- Cu at the coincidence interface of Ru(0001) with bcc Ta(110), most stable site, one solute atom per 0.76 nm², matched at 6:5 surface cells, rotated by 19.5°, Ta strained by 0.2% and -1.8%: r²SCAN (remark: an idealized interface, with no sites tried inside the Ta) solute-to-nearest-Ta distance for the Cu solute 2.51 Å, solute-to-nearest-Ru distance for the Cu solute 2.54 Å, Bader charge on the Cu solute atom -0.12 e, Voronoi cell volume of the Cu solute 14.3 Å³